monolayer WS₂ with an adsorbed Ag_6 cluster (putative global minimum, unreacted with the surface) was studied in HSE06+D3(BJ)//r2SCAN+rVV10 (remark: the same calculation in r2SCAN+rVV10 missed its lab check), where its energy gain per atom on clustering of isolated adatoms (positive if clustering is favorable) equals 1.12 eV, its per-atom atomisation energy of the adsorbed cluster into gas-phase atoms, leaving the clean slab equals 1.83 eV and its dissociation energy into adsorbed 4-atom and 2-atom clusters equals 2.09 eV.

Within rev-vdW-DF2, a 3-atom Cu cluster on β-Si3N4(0001) with 6.0 Si-H and 6.0 NH per nm² (lowest form found, unreacted with the surface) (remark: the same calculation in r2SCAN+rVV10 missed its lab check; rests on an intact structure that is metastable against reacting with the surface) is found to have an energy gain per atom on clustering of isolated adatoms (positive if clustering is favorable) of 1.11 eV, an energy required to detach a single atom from the cluster onto the bare surface as an isolated adatom of 1.05 eV, an E_form per atom (vs. bulk metal) of 1.89 eV and a per-atom atomisation energy of the adsorbed cluster into gas-phase atoms, leaving the clean slab of 1.71 eV.

Within PBEsol, In6 cluster adsorbed on Si(111) with 1 ML H (H to top Si atom ratio of 1:1) (putative global minimum, unreacted with the surface) (remark: the same calculation in r2SCAN+rVV10 missed its lab check; a larger cell may hold a lower, longer shape; a cluster reacted with the surface in this method; the flat form may be barely stable, or a saddle) is found to have an energy gain per atom on clustering of isolated adatoms (positive if clustering is favorable) of 0.76 eV and a per-atom atomisation energy of the adsorbed cluster into gas-phase atoms, leaving the clean slab of 1.85 eV.

a 4-atom Ir cluster on a free monolayer of MoS2, with one top S in 16 missing (lowest form found, unreacted with the surface) was studied in PBEsol (remark: the same calculation in r2SCAN+rVV10 missed its lab check; each separated part has a vacancy of its own), where its energy gain per atom on clustering of isolated adatoms (positive if clustering is favorable) equals 0.20 eV, its energy required to detach a single atom from the cluster onto the bare surface as an isolated adatom equals 0.54 eV and its dissociation energy into adsorbed 2-atom and 2-atom clusters equals 1.56 eV.

Within rev-vdW-DF2, the Cu_4 cluster on α-cristobalite SiO₂(101) (4.9 Si-H/nm²) (putative global minimum, unreacted with the surface) (remark: the same calculation in r2SCAN+rVV10 missed its lab check; rests on an intact structure that is metastable against reacting with the surface; a cluster changed between flat and heaped in this method) is found to have an energy gain per atom on clustering of isolated adatoms (positive if clustering is favorable) of 1.66 eV, an energy required to detach a single atom from the cluster onto the bare surface as an isolated adatom of 2.74 eV, an E_form per atom (vs. bulk metal) of 1.77 eV, a per-atom atomisation energy of the adsorbed cluster into gas-phase atoms, leaving the clean slab of 1.83 eV and a dissociation energy into adsorbed 2-atom and 2-atom clusters of 1.74 eV.

Within HSE06+D3(BJ)//r2SCAN+rVV10, Cu2 adsorbed on the fluorinated α-Al₂O₃(0001) surface with 15.3 bridging F atoms per nm² (putative global minimum, unreacted with the surface) (remark: the same calculation in r2SCAN+rVV10 missed its lab check) is found to have an energy gain per atom on clustering of isolated adatoms (positive if clustering is favorable) of 0.90 eV, an energy required to detach a single atom from the cluster onto the bare surface as an isolated adatom of 1.80 eV and a per-atom atomisation energy of the adsorbed cluster into gas-phase atoms, leaving the clean slab of 1.13 eV.

a 5-atom Ti cluster on bare TiN(111), ending in Ti (putative global minimum, unreacted with the surface) was studied in PBEsol (remark: the same calculation in r2SCAN+rVV10 missed its lab check; the slab's magnetism may be an artefact), where its energy gain per atom on clustering of isolated adatoms (positive if clustering is favorable) equals 0.53 eV, its E_form per atom (vs. bulk metal) equals 0.35 eV, its per-atom atomisation energy of the adsorbed cluster into gas-phase atoms, leaving the clean slab equals 5.47 eV and its dissociation energy into adsorbed 3-atom and 2-atom clusters equals 0.95 eV.

molybdenum cluster (n = 6) on a bare WC(0001) substrate with an tungsten-terminated surface (putative global minimum, unreacted with the surface) was studied in RPBE (remark: the same calculation in r2SCAN+rVV10 missed its lab check; a larger cell may hold a lower, longer shape), where its energy gain per atom on clustering of isolated adatoms (positive if clustering is favorable) equals 0.45 eV, its energy required to detach a single atom from the cluster onto the bare surface as an isolated adatom equals 0.64 eV, its E_form per atom (vs. bulk metal) equals 0.83 eV, its per-atom atomisation energy of the adsorbed cluster into gas-phase atoms, leaving the clean slab equals 4.82 eV, its dissociation energy into adsorbed 4-atom and 2-atom clusters equals 0.69 eV and its dissociation energy into adsorbed 3-atom and 3-atom clusters equals 1.17 eV.